r²SCAN run on non-crystalline In-Ga oxide of metal composition In:Ga = 3:1, O atom (bonded to 4 In; 2.74 Å from the defect) at an O vacancy (charge +2; the missing O was bonded to 3 In; nearest metals In at 2.5 Å, In at 2.6 Å, In at 2.9 Å, Ga at 3.1 Å and In at 3.2 Å) (remark: such values missed their lab check; a learned potential made the glass; includes a lasting rearrangement of the glass) finished: ¹⁷O quadrupolar coupling constant C_Q = -3.17 MHz, quadrupolar asymmetry parameter η_Q = 0.70
r²SCAN run on non-crystalline In-Zn oxide of metal composition In:Zn = 1:5, Zn atom (bonded to 4 O at 2.00 to 2.15 Å), undefected host, quenched structure no. 6 (remark: such values missed their lab check; a learned potential made the glass) finished: ⁶⁷Zn C_Q = 14.8 MHz, quadrupolar asymmetry parameter η_Q = 0.69
r²SCAN+rVV10 run on Si0.5Ge0.5(100), dimers OH-terminated on Si and H-terminated on Ge, alternating sides along the row, gain peak (mostly the antisymmetric deformation of CH3 bonded to N; the higher in wavenumber of 2 such) in the infrared difference spectrum (after less before, reacting groups only, field normal to the surface, 20 cm-1 line width) of the step O-H* + Hf(NMe2)4 → O-Hf(NMe2)3* + HNMe2, A_cell = 1.2 nm² (remark: not checked against measurements; one random arrangement of the alloy; the product may have lower forms) finished: ΔI_IR gained per cell (equal-height single line) = 13 km/mol
r²SCAN run on amorphous indium gallium zinc oxide with an atomic ratio of In:Ga:Zn = 2:3:1, O atom (bonded to 1 In and 2 Ga; 3.94 Å from the defect) at an O vacancy (charge 0; the missing O was bonded to 2 In, 1 Ga and 1 Zn; nearest metals Zn at 1.4 Å, In at 1.8 Å, In at 2.3 Å, Ga at 2.7 Å and Ga at 3.8 Å) (remark: not checked against measurements; a learned potential made the glass; with the core hole its sign may differ) finished: initial-state ΔBE(O 1s) vs. the O mean in the defect-free film = 0.01 eV, initial-state oxygen 1s core-electron binding energy minus that of the same atom without the defect = -0.08 eV
rev-vdW-DF2 run on Ta(CH3O)4(NH2)/ε-TaN(10-11) (N-terminated surface) (remark: a bond is so stretched that an adsorbate may be little more than its pieces; some starts fell apart, so it may be short-lived) finished: d(Ta_ads–N_surf), shortest = 2.05 Å, shortest Ta_ads–Ta_surf distance = 2.98 Å, d(O_ads–Ta_surf), shortest = 2.07 Å, d(N_ads–Ta_surf), shortest = 2.21 Å, longest tantalum-oxygen bond length in the adsorbate = 2.15 Å, longest carbon-oxygen bond length in the adsorbate = 1.44 Å
LAK on r²SCAN geometries run on non-crystalline Ga-Zn oxide of metal composition Ga:Zn = 1:2, Ga atom (neighbours O at 1.81, 1.84 and 1.94 Å; H at 1.58 Å; nearest metal Ga at 2.85 Å; 1.58 Å from the defect) at an O vacancy holding one H (charge -1; as H on metal; the missing O was bonded to 2 Ga and 1 Zn; nearest metals Zn at 1.8 Å, Ga at 1.9 Å, Ga at 2.1 Å, Zn at 2.7 Å and Ga at 3.4 Å) (remark: such values missed their lab check; a learned potential made the glass; metals trap two of the electrons, and in HSE06 such forms are almost never as stable as charge +1) finished: ⁷¹Ga quadrupolar coupling constant C_Q = 27.2 MHz, quadrupolar asymmetry parameter η_Q = 0.46
PBEsol ΔSCF on r²SCAN+rVV10 geometries run on uncovered (111) face of platinum, surface Pt atom (bonded to 9 Pt, and to N of the adsorbate; 0.2 Å above the adsorbate-free surface's top heavy atom; one of 2 alike) beside the adsorbed product of the step Ti(NMe2)4 → Ti(NMe2)3* + NMe2*, coverage 0.94 × 10¹⁴ cm⁻² (remark: its lab check passed, but had no case like this; the program warned about the relaxation's electronic state; the product may have lower forms) finished: E_B(Pt 4f7/2) (E_F = 0, calibrated to one experimental line) = 71.17 eV, ΔE_B(Pt 4f7/2) relative to the substrate line = 0.10 eV
PBEsol ΔSCF on r²SCAN+rVV10 geometries run on α-cristobalite SiO2(101) surface with 4.9 single silanol groups per nm², W atom (in Cl3HSW; bonded to 3 Cl and S, and to O of the surface) of the adsorbed product of the step O-WCl4* + H2S → O-WCl3(SH)* + HCl (earlier: WCl5 binds at O-H and loses Cl as HCl), coverage 0.61 × 10¹⁴ cm⁻² (remark: not checked against measurements; the product may have lower forms; about the mean of a spin-split line; less sure for a transition metal in a compound) finished: ΔE_B(W 4f7/2) relative to W bound to 6 F in WF6(g) = -4.49 eV